DFT results

| Crystal | Case | Theory | Remark | ¹¹⁵In quadrupolar coupling constant C_Q [MHz] | Asymmetry parameter of the nuclear quadrupole interaction |
|---|---|---|---|---|---|
| underdense amorphous InGaZnO₄ of density 5.53 g/cm³ | In atom (bonded to 5 O at 2.10 to 2.17 Å), pristine structure from quench run 2 | DFT (r2SCAN) | such values missed their lab check, which had only other elements; a learned potential made the glass; the sign means little, as η is near 1 | 218 | 0.91 |